tetragonal Sc2PBrCl2 in P4/mmm, No. 123 / LDA (remark: doubtful: it includes the strain energy of another functional's geometry) / excess enthalpy over a mechanical mixture of P4/mmm Sc2PBr3 and P4/mmm Sc2PCl3 23.84 meV atom⁻¹
orthorhombic Sc2PBr2Cl in Pmmm, No. 47 / PBE+rVV10L (remark: doubtful: it includes the strain energy of another functional's geometry) / excess enthalpy over a mechanical mixture of P4/mmm Sc2PBr3 and P4/mmm Sc2PCl3 20.95 meV atom⁻¹